compound; space group; case; method; remark; maximum zone-center phonon frequency (no LO-TO splitting) [cm^-1]
Y3Ag4InS8; C2/m; -; GGA-PBEsol; without LO-TO splitting; 373
MgCu2GeSe4; I-42m; -; PET-OMat-S (machine-learned potential); without LO-TO splitting; 283
Hf2SSe2Te; P3m1; on the lattice of Ge2SSe2Te; rVV10; without LO-TO splitting; 312
HfCo2Ga; Fm-3m; -; r2SCAN meta-GGA; without LO-TO splitting; 218
MgNb2Ti; P4/mmm; on the lattice of MgZr2Ti; GGA-PBEsol; without LO-TO splitting; 247
Ba2SeH2; I4/mmm; -; GGA-PBEsol; without LO-TO splitting; 855
NbRu2Ni; P4/mmm; -; GGA-PBEsol; without LO-TO splitting; 234
MAX-phase Mo2GaC; -; +2% uniaxial strain along [1-100]; HSE06 hybrid DFT; without LO-TO splitting; 632
ordered Rb0.5K2.5P; P3m1; +1.5% biaxial strain in the (0001) plane, other dimensions held; Hartree-Fock; without LO-TO splitting; 182
SnZrCl6; R-3; -0.8% uniaxial strain along [0001]; HSE06 hybrid DFT; without LO-TO splitting; 327
Hf2Ge; I4/mcm; +1% uniaxial strain along [110], other dimensions held; GGA-PBEsol; without LO-TO splitting; 256
In4P3Bi; P-43m; -; MACE-MPA-0 (machine-learned potential); without LO-TO splitting; 278